DFT results

Formula & Symmetry & System & Functional & Result \\
\hline
Ti4SiSn & C2/m & - & GGA-PBEsol & DOS within ~0.2 eV of EF 0.801 states/eV per atom; Voigt–Reuss–Hill shear modulus 55.58 GPa; Young's modulus (Voigt–Reuss–Hill average) 146.5 GPa; intraband plasma frequency ωp (isotropic average) 2.836 eV; (ρλ)_avg over directions 17.35 10⁻¹⁶ Ω m²; Voigt-Reuss-Hill Poisson ratio ν_VRH 0.318 \\
Ga₃Zn₃Mo & R-3m & - & HSE & DOS within ~0.2 eV of EF 0.332 states/eV per atom \\
ZrNi6Al & P4/mmm & at 8 GPa & r²SCAN & DOS within ~0.2 eV of EF 0.675 states/eV per atom \\
In4N3P & P3m1 & - & HSE & DOS within ~0.2 eV of EF 0.072 states/eV per atom \\
Sn₂AsSe & R-3m & on the lattice of Sn2AsTe & r²SCAN & DOS within ~0.2 eV of EF 0.577 states/eV per atom \\
SnZrS₂Te₂ & P3m1 & -0.75% uniaxial strain along [11-20] & DFT-LDA & DOS within ~0.2 eV of EF 0.243 states/eV per atom; strain energy 0.349 meV atom⁻¹; uniaxial stress (+ tensile, − compressive) -0.546 GPa \\
AuPd3In2 & Amm2 & on the lattice of AuAg3In2 & DFT-LDA & DOS within ~0.2 eV of EF 0.465 states/eV per atom \\
Sc2RuPd & P4/mmm & on the lattice of Sc2RuNi & PBEsol+SOC & DOS within ~0.2 eV of EF 0.312 states/eV per atom \\
ordered PbGe₀.₇₅Sn₀.₂₅ & Cm & - & r²SCAN & DOS within ~0.2 eV of EF 0.448 states/eV per atom \\
PtAuScMg & P4mm & on the lattice of MgScIrPt & GGA-PBEsol & DOS within ~0.2 eV of EF 0.410 states/eV per atom; average vF 7.359 10⁵ m/s; intraband plasma frequency ωp (isotropic average) 6.614 eV; in-plane Drude plasma frequency 6.456 eV; c-axis Drude plasma frequency 6.920 eV; (ρλ)_avg over directions 9.185 10⁻¹⁶ Ω m² \\
Al₂ZnCuLa & I-4m2 & on the lattice of LaAuZnAl2 & SOGGA & DOS within ~0.2 eV of EF 0.449 states/eV per atom \\
Heusler AlRu₂Nb & - & +1.6% uniaxial strain along [001], other dimensions held & r2SCAN+SOC & DOS within ~0.2 eV of EF 0.042 states/eV per atom; strain energy 4.919 meV atom⁻¹; uniaxial stress (+ tensile, − compressive) 6.643 GPa \\
CdCa₂NSb & P4/mmm & - & SCAN & DOS within ~0.2 eV of EF 0.101 states/eV per atom \\
GaNiPdTi & F-43m & on the lattice of TiPdNiAl & HSE & DOS within ~0.2 eV of EF 0.530 states/eV per atom; spin polarization P close to the Fermi level 10.36 %; max. atomic spin moment ms 0.245 Bohr magnetons \\
TiW₂SiC₄ & P3m1 & - & DFT-LDA & DOS within ~0.2 eV of EF 0.477 states/eV per atom \\
3R-tantalum(IV) selenide & - & - & DFT-LDA & DOS within ~0.2 eV of EF 0.817 states/eV per atom; average vF 2.641 10⁵ m/s \\
MoTi₂Hf & Immm & - & DFT-LDA & DOS within ~0.2 eV of EF 1.167 states/eV per atom; average vF 2.937 10⁵ m/s \\
MoPt2-type Pt₂W & - & - & PBEsol+SOC & DOS within ~0.2 eV of EF 0.561 states/eV per atom; average vF 5.288 10⁵ m/s \\
AgPd₃Hf₂ & P4mm & -0.5% uniaxial strain along [001] & BEEF-vdW & DOS within ~0.2 eV of EF 0.393 states/eV per atom; strain energy 0.214 meV atom⁻¹; uniaxial stress (+ tensile, − compressive) -0.836 GPa \\
InAuLaGe₂ & I-4m2 & - & r²SCAN & DOS within ~0.2 eV of EF 0.341 states/eV per atom; intraband plasma frequency ωp (isotropic average) 4.937 eV; in-plane Drude plasma frequency 4.064 eV; c-axis Drude plasma frequency 6.332 eV; (ρλ)_avg over directions 17.90 10⁻¹⁶ Ω m²; ab-plane ρ × λ 23.07 10⁻¹⁶ Ω m² \\
ZnAuPd & I4mm & - & GGA-PBEsol & DOS within ~0.2 eV of EF 0.287 states/eV per atom; average vF 9.093 10⁵ m/s; Voigt–Reuss–Hill shear modulus 32.99 GPa; Young's modulus (Voigt–Reuss–Hill average) 92.80 GPa; single-crystal elastic constant C11 202.3 GPa; single-crystal elastic constant C12 137.1 GPa \\
ordered HgS₀.₂₅Te₀.₇₅ & C2/m & - & mBEEF & DOS within ~0.2 eV of EF 0.485 states/eV per atom \\
WN & P-62m & - & HSE & DOS within ~0.2 eV of EF 0.627 states/eV per atom \\
ordered TiS₀.₅Se₁.₅ & Pm & +3% uniaxial strain along [100], other dimensions held & HSE06+D3(BJ) & DOS within ~0.2 eV of EF 0.106 states/eV per atom; strain energy 3.106 meV atom⁻¹; uniaxial stress (+ tensile, − compressive) 1.526 GPa \\